First-principles data

Formula & Symmetry & System & Method & Result \\
\hline
Zr6Ru7Ga16 & Fm-3m & neutral point defect V_{Ru}, Wyckoff position 4a at (0, 0, 0), Ru-rich limit & r2SCAN meta-GGA & energy of formation with atoms fixed at their unrelaxed positions 1.23 eV; ΔM_net 0.0 Bohr magnetons \\
CdGe0.125Si0.875As2 & I-42d & statistically disordered mixed crystal & r2SCAN+rVV10 & volume 24 Å³/atom \\